Compound & Symmetry & Case & Theory & Remark & Result \\
\hline
Pt8In & I4/mmm & (100) surface, 4.2 Å film & HSE12s & doubtful: it includes the strain energy of another functional's geometry & surface energy 2.1 J m-2 \\
Mg2MnSe3 & Imm2 & (100) surface, 4.2 Å film & HSE06 hybrid DFT & not the ground state & net magnetic moment μ 0.8 μ_B/atom \\